Computed values

hexagonal Sn2Mo (No. 180)
functional: MACE-MPA-0 (machine-learned potential)
modulus of rigidity (Hill average): 50.13 GPa
isotropic Young's modulus in the Voigt–Reuss–Hill (VRH) scheme: 128.0 GPa
stiffness matrix element C11: 141.3 GPa
stiffness matrix element C12: 43.95 GPa
stiffness matrix element C13: 74.35 GPa
stiffness matrix element C33: 234.8 GPa